monoclinic Co2Ag2Cu3 (No. 12), (0 0 1) face, 11.8 Å thick by optPBE-vdW => magnetic moment 0.46 μB per atom
VCr4Al, thin film exposing the (101) face, thickness ~8 Å, Mn replacing the outermost Cr atoms by DFT (PBEsol) (remark: doubtful) => magnetic moment 0.44 μB per atom
cubic MnRu2As (No. 225) by SCAN => magnetic moment 0.99 μB per atom
orthorhombic CrAlSe3 (No. 36), 2D sheet, layer count 1 by vdW-DF-cx => magnetic moment 0.60 μB per atom
trigonal SrRuIrO6 (No. 149) by DFT (PBEsol) => magnetic moment 0.11 μB per atom
orthorhombic CrMnO2F2 (No. 65) by DFT (LDA) => magnetic moment 1.17 μB per atom
tetragonal CaMnNiP2 (No. 119), (1 0 0) face, 3.8 Å thick by hybrid DFT (HSE06) => magnetic moment 0.82 μB per atom
FeTaTe3 (P21/m), sheet, 1 layer by DFT (LDA) => magnetic moment 0.35 μB per atom